Simulation summary

A neutral vacant magnesium site in CsMgAgS2 [#67] (30-site supercell, all Δμ = 0 relative to the elemental phases) was studied in r²SCAN, where its defect formation energy equals 5.59 eV.
Neutral antisite tantalum on the zirconium sublattice in a sheet of Zr2TaSe6 (36-site supercell, all Δμ = 0 relative to the elemental phases) was studied in HSE06 (remark: doubtful: it includes the strain energy of another functional's geometry), where its defect formation energy equals 1.99 eV.
Within LDA, neutral hydrogen in an interstitial position in ZrTiSnS6 [#156] (36-site supercell, all Δμ = 0 relative to the elemental phases) (remark: doubtful: it includes the strain energy of another functional's geometry) is found to have a defect formation energy of 0.92 eV.
Within HSE06, a neutral Ga vacancy (site 7 of 7) in InGa7PSb7 [Cm] (32-atom cell, from the pure elements) (remark: doubtful: it includes the strain energy of another functional's geometry) is found to have a defect formation energy of 2.89 eV.
Within r2SCAN+SOC, neutral antisite gold on the aluminum sublattice in Hf3PdNiAuAl3 [#143] (27-site supercell, all Δμ = 0 relative to the elemental phases) (remark: doubtful: it includes the strain energy of another functional's geometry) is found to have a defect formation energy of 0.39 eV.
Within HSE06, a neutral vacant gallium site (site 3 of 4) in ordered Ga0.7Al0.3 [#2] (30-atom cell, Ga-rich growth conditions) (remark: doubtful: it includes the strain energy of another functional's geometry) is found to have a defect formation energy of 0.15 eV.
A neutral vacant germanium site in Ba5Ge2Bi [#140] (32-site supercell, all Δμ = 0 relative to the elemental phases) was studied in PET-OMat-S (machine-learned potential), where its defect formation energy equals 1.84 eV.
Neutral oxygen in an interstitial position in Sr2HfTe4 [#55] (28-site supercell, all Δμ = 0 relative to the elemental phases) was studied in r²SCAN, where its defect formation energy equals -2.36 eV.
A neutral O interstitial in In5Al3As4Sb4 [R3m] (48-atom cell, from the pure elements) was studied in r2SCAN+rVV10 (remark: doubtful: it includes the strain energy of another functional's geometry), where its defect formation energy equals -1.13 eV.
Within r2SCAN+D3(BJ), a neutral Zr-on-Ti antisite (site 1 of 4) in ZrTi4NbN6 [P3m1] (48-atom cell, from the pure elements) (remark: doubtful: the cells may differ in a second way, such as a distortion that only some of them made, so their differences needn't come from the stated change) is found to have a defect formation energy of 0.20 eV.
Within optB86b-vdW, a neutral Se vacancy (site 3 of 4) in PbCd5Se6 [R3] (24-atom cell, from the pure elements) (remark: doubtful: it includes the strain energy of another functional's geometry) is found to have a defect formation energy of 2.20 eV.
A neutral vacant aluminum site (6-fold site) in Ti6Al7 [#166] (52-atom cell, Ti-rich growth conditions) was studied in HSE06 (remark: doubtful: it includes the strain energy of another functional's geometry), where its defect formation energy equals 1.25 eV.
Within HSE06, neutral antisite platinum on the magnesium sublattice in Mg2Pt3Si [#166] (24-site supercell, all Δμ = 0 relative to the elemental phases) (remark: doubtful: it includes the strain energy of another functional's geometry) is found to have a defect formation energy of 1.29 eV.
Within HSE06, a neutral vacant nickel site in HMnNiO3 [#36] (24-site supercell, all Δμ = 0 relative to the elemental phases) (remark: doubtful: it includes the strain energy of another functional's geometry) is found to have a defect formation energy of 5.14 eV.
A neutral vacant tantalum site (site 2 of 2) in Ta2Nb4C3 [#8] (27-site supercell, all Δμ = 0 relative to the elemental phases) was studied in HSE06 (remark: doubtful: it includes the strain energy of another functional's geometry), where its defect formation energy equals 5.70 eV.
Within PBEsol, a neutral cobalt self-interstitial in MoCo3Si5 [#119] (36-site supercell, all Δμ = 0 relative to the elemental phases) is found to have a defect formation energy of -0.59 eV.
Within MS-B86bl, a neutral Al-on-Ga antisite in CuGa4AlO8 [F-43m] (28-atom cell, from the pure elements) (remark: doubtful: it includes the strain energy of another functional's geometry) is found to have a defect formation energy of -3.08 eV.
Within PET-OMAD-S (machine-learned potential), a neutral Ga vacancy (next to 3 Ga, 3 Hf and 8 Pd) in HfPd3Ga2 [P-3m1] (36-atom cell, from the pure elements) is found to have a defect formation energy of 1.50 eV.
Within PET-OMAD-S (machine-learned potential), a neutral Pd vacancy in PdTe [R3m] (30-atom cell, Te-rich) is found to have a defect formation energy of 0.29 eV.
Within PET-OMat-S (machine-learned potential), a neutral vacant yttrium site in LaYPd6 [#123] (32-site supercell, all Δμ = 0 relative to the elemental phases) is found to have a defect formation energy of 5.09 eV.
Neutral carbon in an interstitial position in TiTaCu [#129] (24-site supercell, all Δμ = 0 relative to the elemental phases) was studied in r²SCAN, where its defect formation energy equals -1.17 eV.
Within MACE-MPA-0 (machine-learned potential), a neutral vacant oxygen site (site 4 of 7) in Mg3CdZn3O7 [#8] (28-site supercell, all Δμ = 0 relative to the elemental phases) is found to have a defect formation energy of 3.67 eV.
Neutral antisite antimony on the tin sublattice in BaAu2SnSb [#119] (25-site supercell, all Δμ = 0 relative to the elemental phases) was studied in r²SCAN, where its defect formation energy equals 0.07 eV.
Within LDA, a neutral scandium self-interstitial in Sc3Ag3InSe8 [#166] (30-site supercell, all Δμ = 0 relative to the elemental phases) (remark: doubtful: it includes the strain energy of another functional's geometry) is found to have a defect formation energy of -4.50 eV.
A neutral vacant iridium site in TaRu3IrCo3 [#115] (32-site supercell, all Δμ = 0 relative to the elemental phases) was studied in PBEsol, where its defect formation energy equals 2.78 eV.
A neutral vacant radium site in Ra2FeTaO6 [#225] (40-site supercell, all Δμ = 0 relative to the elemental phases) was studied in MS1 (remark: not the ground state; doubtful: it includes the strain energy of another functional's geometry), where its defect formation energy equals 8.01 eV.
Within BEEF-vdW, a neutral Ge-on-Ir antisite (site 1 of 3) in Sr2Ir4InGe3 [P-4m2] (30-atom cell, from the pure elements) (remark: doubtful: it includes the strain energy of another functional's geometry) is found to have a defect formation energy of 1.80 eV.
Neutral antisite scandium on the zinc sublattice (next to 3 Ca, 1 Mg, 4 Sc and 6 Zn) in CaMgSc2Zn4 [#166] (32-site supercell, all Δμ = 0 relative to the elemental phases) was studied in MS-PBEl (remark: doubtful: it includes the strain energy of another functional's geometry), where its defect formation energy equals 1.65 eV.
Within HSE06, neutral antisite tin on the yttrium sublattice in MgYSn2 [#123] (32-site supercell, all Δμ = 0 relative to the elemental phases) (remark: doubtful: it includes the strain energy of another functional's geometry) is found to have a defect formation energy of 2.70 eV.
A neutral Au vacancy (site 3 of 3) in Sr2Au4AgZn3 [P-4m2] (30-atom cell, from the pure elements) was studied in HSE06 (remark: doubtful: it includes the strain energy of another functional's geometry), where its defect formation energy equals 0.53 eV.
Within HSE06, neutral antisite selenium on the phosphorus sublattice in copper selenophosphate [#215] (32-site supercell, all Δμ = 0 relative to the elemental phases) (remark: doubtful: it includes the strain energy of another functional's geometry) is found to have a defect formation energy of 1.51 eV.
Within PET-OMAD-S (machine-learned potential), a neutral nitrogen self-interstitial in ordered Hf0.375Zr0.375Ti0.25N [#8] (48-site supercell, all Δμ = 0 relative to the elemental phases) is found to have a defect formation energy of 3.12 eV.